First-principles data

Task: estimate the r²SCAN result for orthorhombic CsRuWO₆ (space group Imma, No. 74).
Answer: calculated electronic band gap 0.82 eV